With r2SCAN meta-GGA, we obtain for orthorhombic CuGa$_{2}$Sr [Cmcm] a shortest Cu–Ga bond length of 2.49 Å and a shortest Sr–Cu bond length of 3.20 Å.
With r²SCAN+U, we obtain for rhombohedral Co$_{5}$CuO$_{8}$ [R$\bar{3}$m] a shortest Co–O bond length of 1.91 Å and a shortest Cu–O bond length of 1.97 Å.
With r2SCAN meta-GGA, we obtain for tetragonal FeNi$_{2}$Rh [P4/mmm] a shortest Fe–Rh bond length of 2.54 Å and a shortest Ni–Ni distance of 2.54 Å.
Calculations on monoclinic C$_{16}$H$_{14}$Br$_{2}$N$_{2}$ [P2$_{1}$/c] with r²SCAN+rVV10 yield a shortest C–H bond length of 1.08 Å, a shortest C–N bond length of 1.27 Å, a shortest C–C distance of 1.39 Å and a shortest C–Br bond length of 1.90 Å.
With r2SCAN meta-GGA, we obtain for tetragonal Ag$_{2}$MgY$_{2}$ [P4/mbm] a shortest Ag–Ag distance of 2.89 Å, a shortest Y–Ag bond length of 2.98 Å and a shortest Mg–Ag bond length of 3.13 Å.
Calculations on rhombohedral Li$_{4}$Pa$_{3}$Se$_{8}$Zr [R$\bar{3}$m] with r2SCAN meta-GGA yield a shortest Li–Se bond length of 2.77 Å, a shortest Zr–Se bond length of 2.80 Å and a shortest Pa–Se bond length of 2.90 Å.
Calculations on Sr3ScZn4 [P4/mmm] with r2SCAN meta-GGA yield a shortest Zn–Zn distance of 2.69 Å, a shortest Sc–Zn bond length of 2.94 Å and a shortest Sr–Zn bond length of 3.29 Å.
Calculations on tetragonal Co$_{3}$MnTi$_{4}$ [P4/mmm] with r2SCAN meta-GGA yield a shortest Ti–Mn bond length of 2.54 Å and a shortest Ti–Co bond length of 2.56 Å.
Calculations on FrAuO2 [#63] with r²SCAN+rVV10 yield a shortest Au–O bond length of 2.01 Å and a shortest Fr–O bond length of 3.02 Å.
Calculations on CoIn2O4 [Fd-3m] with r²SCAN+U yield a shortest Co–O bond length of 2.04 Å and a shortest In–O bond length of 2.18 Å.
With r2SCAN meta-GGA, we obtain for orthorhombic Ga$_{3}$La$_{2}$Pt [Fmmm] a shortest Ga–Ga distance of 2.49 Å, a shortest Pt–Ga bond length of 2.55 Å and a shortest La–Pt bond length of 3.20 Å.
Calculations on cubic Cu$_{4}$SbSn [F$\bar{4}$3m] with r2SCAN meta-GGA yield a shortest Cu–Cu distance of 2.55 Å, a shortest Cu–Sb bond length of 2.99 Å and a shortest Cu–Sn bond length of 2.99 Å.
With r²SCAN+rVV10, we obtain for triclinic C$_{14}$H$_{15}$N$_{5}$S [P$\bar{1}$] a shortest C–H bond length of 1.08 Å, a shortest N–N distance of 1.29 Å, a shortest C–N bond length of 1.31 Å, a shortest C–C distance of 1.38 Å and a shortest C–S bond length of 1.73 Å.
With r²SCAN+U, we obtain for tetragonal AlFe$_{2}$O$_{4}$ [P4$_{1}$22] a shortest Al–O bond length of 1.91 Å and a shortest Fe–O bond length of 2.00 Å.
With r2SCAN meta-GGA, we obtain for Mg3Pd4Ag [R-3m] a shortest Mg–Pd bond length of 2.66 Å and a shortest Pd–Ag bond length of 2.76 Å.
With r²SCAN+rVV10, we obtain for triclinic C$_{14}$H$_{15}$ClHg$_{2}$I$_{2}$N$_{2}$OS [P$\bar{1}$] a shortest N–Hg bond length of 2.38 Å and a shortest Hg–I bond length of 2.72 Å.
Calculations on triclinic Cl$_{8}$Li$_{2}$PbTc [P$\bar{1}$] with r²SCAN+rVV10 yield a shortest Li–Cl bond length of 2.34 Å, a shortest Tc–Cl bond length of 2.34 Å and a shortest Pb–Cl bond length of 2.83 Å.
With r2SCAN meta-GGA, we obtain for tetragonal AgAu$_{14}$Sn [P4/mmm] a shortest Au–Au distance of 2.90 Å, a shortest Ag–Au bond length of 2.93 Å and a shortest Au–Sn bond length of 2.93 Å.
Calculations on trigonal O$_{6}$Pt$_{2}$Ra [P$\bar{3}$1m] with r2SCAN meta-GGA yield a shortest Pt–O bond length of 1.98 Å and a shortest Ra–O bond length of 2.74 Å.
With r²SCAN+U, we obtain for CeVSbO6 [P-31c] a shortest Sb–O bond length of 1.99 Å, a shortest V–O bond length of 2.00 Å and a shortest Ce–O bond length of 2.31 Å.
Calculations on tetragonal BiSc$_{5}$Sn$_{2}$ [I4/mcm] with r2SCAN meta-GGA yield a shortest Sc–Sn bond length of 2.92 Å and a shortest Sc–Bi bond length of 3.17 Å.
With r2SCAN meta-GGA, we obtain for rhombohedral Bi$_{2}$CaO$_{6}$Zr [R3] a shortest Zr–O bond length of 2.05 Å, a shortest Bi–O bond length of 2.22 Å and a shortest Ca–O bond length of 2.28 Å.
With r2SCAN meta-GGA, we obtain for Ba2IrZn [Amm2] a shortest Ir–Zn bond length of 2.51 Å, a shortest Ba–Ir bond length of 3.17 Å and a shortest Ba–Zn bond length of 3.24 Å.
Calculations on tetragonal NbSeTi [P4/nmm] with r²SCAN+rVV10 yield a shortest Ti–Se bond length of 2.60 Å and a shortest Nb–Se bond length of 2.76 Å.